Computed values

- Th2N2Se [I4/mmm]: r²SCAN (remark: doubtful) conduction-band effective mass 0.71 mₑ
- W3MoSe6Te2 [P-6m2]: r²SCAN (remark: doubtful: the gap is so narrow that the bands may be inverted) conduction-band effective mass 0.76 mₑ